Calculations on Sr3Zr2O7 in I4/mmm with DFT (r2SCAN) yield a bulk modulus of 140 GPa.
Calculations on Pd4Au3Al in C2/m with DFT (r2SCAN) yield a mass density of 13.79 g/cm³, an energy above the lowest-energy combination of other phases of 39 meV/atom, a cohesive energy Ec of 4.12 eV per atom and a total density of states (TDOS) at EF of 0.36 per eV per atom.
Calculations on GaPSe2S2 in P222 with HSE06+D3 yield a calculated minimum vertical gap between the valence and conduction bands of 2.85 eV, a calculated band gap with SOC of 2.55 eV, a mass density of 3.50 g/cm³ and an energy above the lowest-energy combination of other phases of 59 meV/atom.
With r²SCAN+rVV10, we obtain for Na2Ti2Sb2O in I4/mmm an area fraction of {001} facets in the Wulff shape of 50.5 %.
With DFT (r2SCAN), we obtain for Mg3Ga2Se6 in R3 an average volume per atom of 26.5 Å^3/atom.
With DFT (r2SCAN), we obtain for Sr2RhO4 in I4/mmm a bulk modulus of 141 GPa.
With DFT (r2SCAN), we obtain for the Sr2NiTaO6 (110) surface in I4/m a γ_surf of 1.32 J m⁻².
With DFT (r2SCAN), we obtain for Hf2Cu2Ga3 in I4/mmm a shear modulus of elasticity of 35 GPa and a Young's modulus of 95 GPa.
Calculations on PbCuO2 in Imma with DFT (r2SCAN) yield an average volume per atom of 14.2 Å^3/atom.
With r²SCAN+rVV10, we obtain for a neutral Ga vacancy in La3Ga4Ge4 in Immm (gallium chemical potential at its upper limit) an energy of formation of -0.52 eV.
With the study of adsorption in HSE06 (starting from r²SCAN's structures), we obtain for the BaYCuTe3 (130) surface in Cmcm a hydrogen adsorption energy calculated with the HSE06 hybrid functional of 1.28 eV.
With the RPA on the rivals' mixture (on r²SCAN's orbitals), we obtain for GaGeO3 in P-31m a RPA energy with respect to decomposition products of 55 meV/atom.